Computed values

ZrCuSiAs-type LaZnAsO, gap: HSE06, wavelength: 589, thickness: 500
functional: r2SCAN
theoretical Kane parameter Ep for the transition across the lowest direct bandgap: 0.00 eV

Sc2IrCd in Pmmm, no. 47
functional: r2SCAN
surface energy of the most stable facet and termination: 1.02 J/m2
work function of the most stable termination of the lowest-energy surface: 3.61 eV

EuGdPd2P2 in P6_3/mmc, no. 194
functional: r2SCAN
compression modulus: 102 GPa

brunogeierite (iron(II) orthogermanate)
functional: r²SCAN+U, quasi-harmonic to first order
αV/3 (300 K, r2SCAN+U): 6.6 ppm/°C
mean αL (r²SCAN+U, 300–1000 K): 7.9 ppm/°C
r2SCAN+U Grüneisen parameter γ at 300 K: 1.21
r2SCAN+U thermal pressure coefficient at 300 K: 3.59 MPa/K

PtSe4 in P21/c
functional: rev-vdW-DF2
net spin moment: 0.0 Bohr magnetons per atom

Ga2AlAsTe3 in Cc, no. 9
functional: HSE06
theoretical energy band gap: 1.4 eV

YMgGa in P-62m, no. 189
functional: r²SCAN+rVV10
compression modulus: 66 GPa

Gd2Si2O7 in P-1, neutral O vacancy, O-rich
functional: r2SCAN
defect formation enthalpy ΔHf: 6.1 eV

Ca12Fe8Zr7TiSi4O48 in P-1, no. 2
functional: r²SCAN+U
crystal density: 4.15 g cm⁻³
formation energy ΔEcp relative to the most competing phases: 2 meV atom⁻¹

Sr15Co8SnNb8O48 in C2, no. 5
functional: r²SCAN+U
crystal density: 6.03 g cm⁻³
formation energy ΔEcp relative to the most competing phases: 47 meV atom⁻¹

Ga3AlP4 in P-43m, (311) surface
functional: r²SCAN+rVV10
E_surf: 1.3 J/m2

CaBi4O9 in Cmc2_1, no. 36
functional: r2SCAN
average volume per atom: 15 Å^3/atom

Rh2CuSn2 in Pmma, no. 51
functional: r²SCAN+rVV10
average volume per atom: 17 Å^3/atom

Ga2AlAsSe3 in Cm
functional: r²SCAN+rVV10
compression modulus: 47 GPa

Ca3Ni14Si in Cmmm, no. 65
functional: r2SCAN
remark: the magnetic order is undecided
maximum magnetic moment on an individual atom: 0.59 μB
magnetization: 0.24 T
magnitude of the spin polarization at the Fermi level: 58 %
ferromagnetic stabilization energy relative to the lowest competing magnetic order: 3 meV per magnetic atom

SrLaCuS3 in Pnma, no. 62
functional: r2SCAN
particle elongation (Gibbs–Wulff construction): 1.04
ECS flatness: 1.24
area fraction of the dominant facet family in the Wulff shape: 51 %
area-weighted mean surface energy from the Wulff construction: 0.595 J/m2
formation energy ΔEf for a 5 nm crystallite: -1.868 eV atom⁻¹
equilibrium morphology sphericity: 0.89

Co2ZrSi in Fm-3m, no. 225
functional: r2SCAN
average volume per atom: 13 Å^3/atom

Ne63Tl in Fm-3m
functional: r2SCAN
crystal density: 1.94 g cm⁻³
formation energy ΔEcp relative to the most competing phases: 42 meV atom⁻¹
cohesive energy (E_coh): 0.03 eV atom⁻¹
electronic density of states at the Fermi level N(EF): 0.24 per eV per atom

Co2Nb4Se13 in C2/m, no. 12
functional: r²SCAN+rVV10
exfoliation energy (E_exf): 21.49 meV Å⁻²

Nd2CoGe2 in C2/m, (20-1) surface
functional: r2SCAN
workfunction: 2.5 eV

Al2GeTe in I-42d, no. 122
functional: HSEsol
theoretical Eg^dir: 1.53 eV
theoretical Eg^SOC: 1.37 eV
crystal density: 4.02 g cm⁻³
formation energy ΔEcp relative to the most competing phases: 0 meV atom⁻¹

Zr2Se in Pnma, no. 62, (1 0 0)-oriented surface
functional: r2SCAN
E_surf: 1.1 J/m2

Nb3AlC in Cmcm, no. 63, (1 3 0)-oriented surface
functional: PBEsol
workfunction: 4.4 eV

LaNi6Ge4 in P-6m2, no. 187
functional: r2SCAN
G-modulus: 57 GPa
Young's modulus: 152 GPa